Compound	Case	Method	Remark	¹⁷O quadrupolar coupling constant C_Q [MHz]
amorphous InGaZnO4 (cooled at 270 K/ps)	O atom (bonded to 3 In and 1 Ga; 3.34 Å from the defect) at interstitial H (charge +1; as a hydroxyl; nearest metals Ga at 2.5 Å, Ga at 2.6 Å, Ga at 2.7 Å, In at 2.8 Å and Zn at 2.8 Å)	HSE06 on r2SCAN geometries	such values missed their lab check; a learned potential made the glass	1.75